Calculated properties

Compound; System; Theory; Mass density [g/cc]; Average distance from each atom to its closest neighbor [Å]; Shortest bond length from I to its first coordination sphere [Å]; Longest I bond length in the first coordination shell [Å]; Lattice strain Δd/d_0 of the (001) planes [%]; expt.
rocksalt LiI; -0.75% biaxial strain parallel to (001); PBEsol; 4.369; 2.929; 2.929; 2.964; 0.450; unstrained LiI (Fm-3m): density = 4.06 g/cm³ (298 K)